First-principles data

When Mn on Ga's site next to a vacancy of Ga in wurtzite GaN (space group P63mc) (charge +1, spin 2, about C1 symmetry, nucleus: Mn with 4 N at 1.68 to 1.86 Å, part of the defect and with the most spin) is calculated with r2SCAN on HSE06 geometries (remark: transition-metal guests' couplings missed their lab check; a state with opposed spins is lower; the ground state is unsure; the orbital term is left out, and may be large), the ⁵⁵Mn isotropic hyperfine coupling constant is -30.7 MHz and the A_aniso(⁵⁵Mn) (A∥ = A_iso + 2A_aniso) is -16.3 MHz.